DFT results

Si-I, Cr(i)-Au(Si) pair, charge +1, spin 1, about C3v symmetry, nucleus: Si with 3 Si at 2.33 Å and 1 Au at 2.36 Å, 4.95 Å from the atom with the most spin by DD-PBE0 on HSE06 geometries (remark: may be spin-contaminated; the isotropic part lacks core polarization) → ²⁹Si isotropic hyperfine coupling constant 7.88 MHz, ²⁹Si anisotropic hyperfine parameter b (with A∥ = a + 2b) 8.81 MHz